Nb3V8Au [P3m1]
functional: r2SCAN
net magnetization: 0.1 μ_B/atom

CuLaO3 [P4/mbm]
functional: r2SCAN
net magnetization: 0.0 μ_B/atom

Li3FeRhO5 [P-1]
functional: r2SCAN+U
net magnetization: 0.0 μ_B/atom

ordered ScIn0.5Ga0.5 [P4/mmm]
functional: r2SCAN
net magnetization: 0.0 μ_B/atom

ZnNi9Ti2 [P4/mmm]
functional: r2SCAN
net magnetization: 0.1 μ_B/atom

AuY3N [Cmcm]
functional: r2SCAN
net magnetization: 0.2 μ_B/atom

Gd2W2O9 [Cmcm]
functional: r2SCAN
net magnetization: 0.0 μ_B/atom

PtNi5 [Cmmm]
functional: r2SCAN
net magnetization: 0.7 μ_B/atom

V2RhS6 [C2/m]
functional: r2SCAN+rVV10
net magnetization: 0.0 μ_B/atom

Ga2IrNiCo2Fe2 [P-4m2]
functional: r2SCAN
net magnetization: 1.3 μ_B/atom

Pa3CeK3Se8 [R-3m]
functional: r2SCAN+rVV10
net magnetization: 0.4 μ_B/atom

Ir3Fe [Imm2]
functional: r2SCAN
net magnetization: 0.0 μ_B/atom

AlV [Cmmm]
functional: r2SCAN
net magnetization: 0.0 μ_B/atom

Mn3P2 [Pnma]
functional: r2SCAN
net magnetization: 0.0 μ_B/atom

HfFe [Pm-3m]
functional: r2SCAN
net magnetization: 0.0 μ_B/atom

UPdNiO6 [P4_2nm]
functional: r2SCAN+U
net magnetization: 0.0 μ_B/atom

PuK3Rb3I8 [R-3m]
functional: r2SCAN+U
net magnetization: 0.4 μ_B/atom

Yb2BiO6As [Cmc2_1]
functional: r2SCAN
net magnetization: 0.0 μ_B/atom

IrGd6Cl10 [P-1]
functional: r2SCAN+rVV10
net magnetization: 0.0 μ_B/atom

AgY2O4 [I4/mmm]
functional: r2SCAN
net magnetization: 0.0 μ_B/atom

Zr2VTe4 [C2/m]
functional: r2SCAN+rVV10
net magnetization: 0.0 μ_B/atom

FeZrGe2 [Pbam]
functional: r2SCAN
net magnetization: 0.0 μ_B/atom

Mo2CuBa2F14 [C2/c]
functional: r2SCAN+U
net magnetization: 0.2 μ_B/atom

Mn5S6 [P-31c]
functional: r2SCAN
net magnetization: 0.0 μ_B/atom

LuNa2F6 [P1]
functional: r2SCAN
net magnetization: 0.0 μ_B/atom

YZrBi [I4/mmm]
functional: r2SCAN+rVV10
net magnetization: 0.0 μ_B/atom

Ga2MnZr6 [P-62m]
functional: r2SCAN
net magnetization: 0.0 μ_B/atom

CoMoAs [Pnma]
functional: r2SCAN
net magnetization: 0.0 μ_B/atom

LiFeBO3 [P1]
functional: r2SCAN+U
net magnetization: 0.2 μ_B/atom

Co12Y2B7 [P-6]
functional: r2SCAN
net magnetization: 0.1 μ_B/atom

CoLa3Te [P6_3/m]
functional: r2SCAN+rVV10
net magnetization: 0.6 μ_B/atom

Cr4RuIr3 [I4/mmm]
functional: r2SCAN
net magnetization: 0.0 μ_B/atom